DFT results

We ran r²SCAN+D3(BJ) on S substituting for Se (site 4 of 4) in NbWMo2Se8 (P-6m2) (1 in 24) and found that its near-Fermi-level density of states (DOS, window half-width ≈ 0.4 eV) is 0.221 states/eV per atom.